DFT results

## Mg2SeS in P-4m2
G0W0 from HSE06 results
lowest direct HSE06+G0W0 bandgap: 5.05 eV
minimum direct gap minus fundamental gap (G0W0 on HSE06): 0.00 eV

## orthorhombic Ga4GeO7 in Pmn21, #31
G0W0 from HSE06 results
lowest direct HSE06+G0W0 bandgap: 5.90 eV
minimum direct gap minus fundamental gap (G0W0 on HSE06): 0.26 eV

## ZnInSbTe in R3m
G0W0 from HSE06 results
lowest direct HSE06+G0W0 bandgap: 1.30 eV
minimum direct gap minus fundamental gap (G0W0 on HSE06): 0.00 eV

## tetragonal ordered ZnSe0.5S0.5 in P-4m2, #115
G0W0 from HSE06 results
lowest direct HSE06+G0W0 bandgap: 3.41 eV
minimum direct gap minus fundamental gap (G0W0 on HSE06): 0.00 eV